Calculated properties

SrPdPt2Ge2 (P-3m1, trigonal) was studied in r2SCAN, where its field gradient Vzz (Pt) equals 5.86 ×10²¹ V/m² and its field gradient's asymmetry (Pt) equals 0.00.
Within r2SCAN, Ba8Sr6Ni (R-3, rhombohedral) is found to have a field gradient Vzz (Sr) of -0.73 ×10²¹ V/m², a field gradient's asymmetry (Sr) of 0.64, a quadrupole coupling size (Sr) of 5.35 MHz, a highest NQR line (Sr) of 0.861 MHz, a field gradient Vzz (Ni) of -0.62 ×10²¹ V/m² and a field gradient's asymmetry (Ni) of 0.00.
The niobium self-interstitial (Nb_i) in barium metaniobate (Pbam, orthorhombic) was studied in r2SCAN with HSE06 band edges (remark: further charges may be stable), where its transition level above valence band (+5/+3) equals 3.04 eV, its transition level below conduction band (+5/+3) equals 1.04 eV, its transition level above valence band (+3/+2) equals 3.31 eV, its transition level below conduction band (+3/+2) equals 0.77 eV, its transition level above valence band (+2/+1) equals 3.65 eV and its transition level below conduction band (+2/+1) equals 0.43 eV.
manganese borohydride (I4_1/acd, tetragonal) was studied in r2SCAN, where its magnon bandwidth equals 15 meV and its fastest magnon speed equals 7.3 km/s.
amorphous Al0.7Y0.3O1.5 on 4H-SiC was studied in r2SCAN (remark: a learned potential made the glass), where its insulator density equals 3.710 g/cm³ and its insulator's optical permittivity equals 3.046.
Within r2SCAN+U, CuMnIrO6 (P-1, triclinic) is found to have a quadrupole coupling size (Ir) of 190 MHz and a highest NQR line (Ir) of 99.2 MHz.
Y2CSb (R-3m, rhombohedral) was studied in r2SCAN, where its daylight through a 10 nm film equals 34 %.
YMn2Pd8 (C2/m, monoclinic) was studied in r2SCAN + spin-orbit coupling, where its orbital moments (spins along b, Mn) equals 0.016 μB and its orbital moments (spins along [1 0 −4], Mn) equals 0.015 μB.